First-principles data

- LaO₂ (010) in C2/m, 10.2 Å film: r2SCAN meta-GGA electron affinity 0.73 eV